Calculated properties

Within HSE06 hybrid DFT, N on O's site next to a vacancy of O in MgO (Fm-3m) (charge +2, spin 1/2, about C2 symmetry) is found to have a total spin population on the Mg atoms of 0.05 electrons, a total spin population on the N atoms of 0.80 electrons and a total spin population on the O atoms of 0.15 electrons.
Within r²SCAN on HSE06 geometries, the Mg_Ti-V_O complex in rutile (titanium dioxide) (-1 charge state, S = 1/2, symmetry close to C1) is found to have a total spin population on the Mg atoms of 0.00 electrons, a total spin population on the O atoms of 0.01 electrons and a total spin population on the Ti atoms of 0.99 electrons.